Crystal, Space group, System, Functional, Remark, Energy of substitution [eV]
ordered W0.75Mo0.25Se0.75Te1.25, "P3m1, #156", "Pt substituting for W (PtW) (next to 6 Se), 1 in 9", r²SCAN, doubtful: it includes the strain energy of another functional's geometry, 2.3